First-principles data

With r2SCAN+rVV10 with HSE06 band edges, we obtain for I4/mmm TaNi2(001) on P-3m1 SnS2(0001) (remark: this method failed a lab check: a barrier's change between two metals on one substrate) a Schottky barrier height for electrons of 0.90 eV and a Schottky barrier height for holes of 1.38 eV.
Calculations on Tl (0001) on SrMoO₄ (001) with r2SCAN+rVV10 with HSE06 band edges yield a Schottky barrier height for electrons of 0.70 eV.
With r2SCAN with HSE06 band edges, we obtain for ZnO (10-10) with a Ni₂P overlayer (remark: this method failed its lab check) a Schottky barrier height for electrons of 0.27 eV and a Schottky barrier height for holes of 2.23 eV.
With r2SCAN+rVV10 with HSE06 band edges, we obtain for a hexagonal NiSb (10-11) contact on tetragonal CuInTe₂ (103) (remark: this method failed a lab check: a barrier's change between two metals on one substrate) a Schottky barrier height for electrons of 0.36 eV and a Schottky barrier height for holes of 0.47 eV.
Calculations on Ag (001) on SrO-terminated SrTiO₃ (001) with r2SCAN+rVV10 with HSE06 band edges yield a Schottky barrier height for electrons of 1.33 eV.
Calculations on a rhombohedral Ni₃Se₂ (01-12) contact on orthorhombic GeS (001) with r2SCAN+rVV10 with HSE06 band edges (remark: this method failed a lab check: a barrier's change between two metals on one substrate) yield a Schottky barrier height for electrons of 1.50 eV and a Schottky barrier height for holes of 0.18 eV.
Calculations on a cubic YPd₃ (110) contact on orthorhombic YScO₃ (001) with r2SCAN+rVV10 with HSE06 band edges (remark: this method failed a lab check: a barrier's change between two metals on one substrate) yield a Schottky barrier height for electrons of 2.92 eV and a Schottky barrier height for holes of 3.38 eV.
Calculations on Ge (110) with an IrTe₂ overlayer with r2SCAN with HSE06 band edges (remark: this method failed its lab check) yield a Schottky barrier height for electrons of 0.71 eV and a Schottky barrier height for holes of -0.06 eV.
Calculations on a cubic NiSi₂ (111) contact on hexagonal Si₃N₄ (0001) with r2SCAN+rVV10 with HSE06 band edges (remark: this method failed a lab check: a barrier's change between two metals on one substrate) yield a Schottky barrier height for electrons of 3.10 eV and a Schottky barrier height for holes of 2.69 eV.
Calculations on AlSb (110) with an ErPt₂ overlayer with r2SCAN with HSE06 band edges (remark: this method failed its lab check; 4f levels left out) yield a Schottky barrier height for electrons of 0.97 eV and a Schottky barrier height for holes of 0.60 eV.
With r2SCAN+rVV10 with HSE06 band edges, we obtain for a tetragonal MoSi₂ (001) contact on monoclinic La₂SiO₅ (010) (remark: this method failed a lab check: a barrier's change between two metals on one substrate) a Schottky barrier height for electrons of 2.10 eV and a Schottky barrier height for holes of 4.14 eV.
With r2SCAN with HSE06 band edges, we obtain for α-Ga₂O₃ (0001) with a ZrZn₂ overlayer (remark: this method failed its lab check) a Schottky barrier height for electrons of 0.39 eV and a Schottky barrier height for holes of 4.23 eV.